Within r2SCAN, Co2B (dicobalt boride) [P6_222, hexagonal] is found to have a magnetic moment of 0.90 μB per atom. As measured, Co2B (Al2Cu type, I4/mcm) has a saturation moment per atom of 0.507 μB (bulk magnetic measurements). Within r2SCAN, HfLa3N4 [P2/c, monoclinic] is found to have a magnetic moment of 0.00 μB per atom. Within r2SCAN, antifluorite dipotassium selenide is found to have a magnetic moment of 0.00 μB per atom. CdGe3O24P6Sr2 [C2/c, monoclinic] was studied in r2SCANh, where its magnetic moment equals 0.00 μB per atom.